DFT-PBE predicts that AlGaNP (P3m1, No. 156) has a lowest optical phonon frequency at Γ (imaginary shown as negative) of 72.52 cm-1.

rVV10 gives NbSe8W3 (P-6m2, No. 187) (biaxially strained by +3% in the (0001) plane, cell otherwise fixed) a lowest optical phonon frequency at Γ (imaginary shown as negative) of 11.97 cm-1.

MACE-MPA-0 (machine-learned potential) predicts that HfN2Nb (Pmmn, No. 59) has a lowest optical phonon frequency at Γ (imaginary shown as negative) of 125.3 cm-1.

DFT-PBE predicts that NaAu3O2 (P-3m1) has a lowest optical phonon frequency at Γ (imaginary shown as negative) of -70.88 cm-1, a ⟨ε∞⟩ of 5.663 and a long-wavelength refractive index n∞ averaged over polarisation directions of 2.380.